| Crystal | Space group | Case | Theory | Remark | Average electron effective mass [m₀] |
|---|---|---|---|---|---|
| HfPtS4 | P2/m | +1.5% uniaxial strain along [100] | optB88-vdW | - | 0.43 |
| WSSe | Cm | +3% uniaxial strain along [010] | PBE+D3(BJ) | - | 0.51 |
| ZnNaAgSnSe4 | C2 | at 2 GPa | DFT-r2SCAN | doubtful | 0.23 |
| inverse spinel Mg2SnO4 | Imma | +3% shear strain between [010] and [001] | LAK | - | 0.32 |